Computed values

Compound, Space group, Method, Energy of mixing from RbMgAsCl6 and RbMgAsBr6 in the P312 structure [meV/atom]
RbMgAsBrCl₅, "P1, triclinic", r2SCAN+SOC, -1.098